Computed values

crystal & case & method & remark & maximum zone-center phonon frequency (no LO-TO splitting) [1/cm] & measured \\
\hline
skutterudite cobalt triantimonide & at 1 gigapascals & DFT-r2SCAN & without LO-TO splitting & 273 & CoSb3 (skutterudite, Im-3) at ambient pressure: highest zone-centre phonon = 275 cm⁻¹ (infrared-active Fu mode, far-infrared reflection) \\